{"compound": "V4O3F9", "space_group": "P1, no. 1", "method": "r2SCAN+U", "depth of the other spin channel's band edge below the valence band maximum [eV]": 2.52, "CBM offset between the two spin channels [eV]": 1.04}
{"compound": "K4Ce3AcSe8", "space_group": "R-3m, no. 166", "method": "r2SCAN+rVV10", "depth of the other spin channel's band edge below the valence band maximum [eV]": 0.02, "CBM offset between the two spin channels [eV]": 0.05}
{"compound": "CeHo3S6", "space_group": "P21/m", "method": "r²SCAN", "depth of the other spin channel's band edge below the valence band maximum [eV]": 0.84, "CBM offset between the two spin channels [eV]": 0.13}
{"compound": "Na3Ca2AmO6", "space_group": "C2/m, no. 12", "method": "r²SCAN", "depth of the other spin channel's band edge below the valence band maximum [eV]": 1.01, "CBM offset between the two spin channels [eV]": 1.65}
{"compound": "CuSeO4·5H2O", "space_group": "P-1, no. 2", "method": "r2SCAN+U+rVV10", "depth of the other spin channel's band edge below the valence band maximum [eV]": 0.30, "CBM offset between the two spin channels [eV]": 1.38}
{"compound": "Cu(H2PO2)2 (copper hypophosphite)", "space_group": "P21/c, no. 14", "method": "r2SCAN+rVV10", "depth of the other spin channel's band edge below the valence band maximum [eV]": 0.03, "CBM offset between the two spin channels [eV]": 3.43}
{"compound": "CoPa2S6", "space_group": "P21/c, no. 14", "method": "r²SCAN", "depth of the other spin channel's band edge below the valence band maximum [eV]": 0.05, "CBM offset between the two spin channels [eV]": 0.20}
{"compound": "KCeCdCl6", "space_group": "P-31c", "method": "r2SCAN+U", "depth of the other spin channel's band edge below the valence band maximum [eV]": 2.07, "CBM offset between the two spin channels [eV]": 0.69}
{"compound": "CsYPuBr6", "space_group": "P-31c, no. 163", "method": "r2SCAN+U", "depth of the other spin channel's band edge below the valence band maximum [eV]": 4.19, "CBM offset between the two spin channels [eV]": 0.12}
{"compound": "PbCrF4", "space_group": "I4/mcm", "method": "r2SCAN+U", "depth of the other spin channel's band edge below the valence band maximum [eV]": 2.09, "CBM offset between the two spin channels [eV]": 0.30}
{"compound": "Na3U2VSe6", "space_group": "C2/m, no. 12", "method": "r²SCAN", "depth of the other spin channel's band edge below the valence band maximum [eV]": 1.81, "CBM offset between the two spin channels [eV]": 0.80}
{"compound": "KCdPaCl6", "space_group": "P-31c, no. 163", "method": "r2SCAN+rVV10", "depth of the other spin channel's band edge below the valence band maximum [eV]": 3.64, "CBM offset between the two spin channels [eV]": 0.60}
{"compound": "RbZnMoF6", "space_group": "Imma, no. 74", "method": "r2SCAN+U", "depth of the other spin channel's band edge below the valence band maximum [eV]": 1.39, "CBM offset between the two spin channels [eV]": 0.15}
{"compound": "MnTi2O4", "space_group": "I41/a, no. 88", "method": "r2SCAN+U", "depth of the other spin channel's band edge below the valence band maximum [eV]": 1.79, "CBM offset between the two spin channels [eV]": 0.45}
{"compound": "K2TlGdI6", "space_group": "C2, no. 5", "method": "r2SCAN+rVV10", "depth of the other spin channel's band edge below the valence band maximum [eV]": 0.03, "CBM offset between the two spin channels [eV]": 0.86}
{"compound": "Na2Ni(PO4)F", "space_group": "P21/c, no. 14", "method": "r2SCAN+U", "depth of the other spin channel's band edge below the valence band maximum [eV]": 0.24, "CBM offset between the two spin channels [eV]": 0.73}